Calculated properties

## polar orthorhombic (Pca21) HfO2 with Y on 6.25% of the cation sites and compensating vacancies on 1.56% of the O sites, clamped to the polar phase's (001) plane at +2% biaxial strain, in its own lowest orientation, one quasi-random Hf30Y2O63 cell
GGA-PBEsol results
remark: not checked against measurements
ΔE relative to the polar Pca2_1 film: -14.4 meV per formula unit

## antipolar orthorhombic (Pbca) ZrO2 with La on 6.25% of the cation sites and Ta on 6.25% of the cation sites, clamped to the polar phase's (001) plane at +2% biaxial strain, in its own lowest orientation, one quasi-random Zr28La2Ta2O64 cell
r2SCAN+rVV10 results
remark: not checked against measurements
ΔE relative to the polar Pca2_1 film: -14.9 meV per formula unit